Computed values

triclinic Na3B7O12 [P-1]; r2SCAN shifted to the HSE06 gap; direct absorption onset at α = 1 μm⁻¹ 7.44 eV; theoretical optical absorption onset relative to E_g 0.72 eV; direct absorption onset at α = 10 μm⁻¹ 8.61 eV; α at 589 nm (direct transitions only) 0.00 per μm; ideal solar cell efficiency for a 0.5 μm thick absorber with direct absorption only 0.0 %
monoclinic Pu2UCs3Se6 [C2/m]; HSE; theoretical bandgap 0.88 eV
Y2TaB6 [P6/mmm]; r²SCAN; rigidity modulus 178 GPa; modulus of elasticity 412 GPa; Poisson ratio (ν) 0.16; mass per unit volume 7.17 g/cm³; inverse volume compressibility 201 GPa; Ranganathan–Ostoja-Starzewski anisotropy index 0.19
rhombohedral PaSc3K3S8 [R-3m]; HSE; max. abs. magnetic moment per Pa atom (within atomic spheres) 0.89 μB
hexagonal ZnCuRh2Ca4 [P-6m2]; r2SCAN+rVV10; Ca 3d PDOS at E_F (states/eV/Ca atom) 0.42; Rh 4d PDOS at E_F (states/eV/Rh atom) 0.58; Cu 3d PDOS at E_F (states/eV/Cu atom) 0.33; Zn 3d PDOS at E_F (states/eV/Zn atom) 0.017
monoclinic Ni6CoHf2 [C2/m]; r²SCAN; EFG tensor eigenvalue V_zz for Hf 9.06 ×10²¹ V/m²; EFG asymmetry parameter η at the Hf site 0.16; magnitude of the Hf quadrupole coupling constant 739 MHz; frequency of the uppermost Hf NQR line 158 MHz; EFG tensor eigenvalue V_zz for Co -0.37 ×10²¹ V/m²; EFG asymmetry parameter η at the Co site 0.62
ZrNiIn [P-62m]; r²SCAN; first-neighbor distance r(Ni–In) 2.59 angstrom; first-neighbor distance r(Zr–Ni) 2.82 angstrom
monoclinic Zr2B [C2/m]; r²SCAN; B–B nearest-neighbor distance 1.89 angstrom; first-neighbor distance r(Zr–B) 2.52 angstrom